{"compound": "TaNbCSe₂", "system": "sheet, double layer, interlayer rotation 180°, Se at the Nb top site", "method": "rev-vdW-DF2", "theoretical band gap [eV]": 0.00}